Computed values

compound; symmetry; method; result
lead metaniobate; R3, No. 146; r²SCAN; "spontaneous polarisation 0.6 μC/cm²; ferroelectric switching barrier (upper bound) 0.0 meV/atom; upper bound on the polar well depth 0.0 meV/atom; energy difference ΔE (non-polar reference minus polar structure) 0.0 meV/atom"
Cd2OS; Cmc21; r²SCAN; "spontaneous polarisation 57.4 μC/cm²; ferroelectric switching barrier (upper bound) 19.8 meV/atom; upper bound on the polar well depth 18.4 meV/atom; upper limit on the intrinsic ferroelectric switching field Esw 9.3 MV/cm; energy difference ΔE (non-polar reference minus polar structure) 18.4 meV/atom"
MgHgS₂; Pna2₁, No. 33; r²SCAN; "spontaneous polarisation 54.7 μC/cm²; ferroelectric switching barrier (upper bound) 97.2 meV/atom; upper bound on the polar well depth 97.2 meV/atom; upper limit on the intrinsic ferroelectric switching field Esw 23.0 MV/cm; energy difference ΔE (non-polar reference minus polar structure) 97.2 meV/atom"
MoO2Br2; Cc; r²SCAN+rVV10; "spontaneous polarisation 30.8 μC/cm²; ferroelectric switching barrier (upper bound) 7.8 meV/atom; upper bound on the polar well depth 7.8 meV/atom; upper limit on the intrinsic ferroelectric switching field Esw 3.0 MV/cm; energy difference ΔE (non-polar reference minus polar structure) 7.8 meV/atom"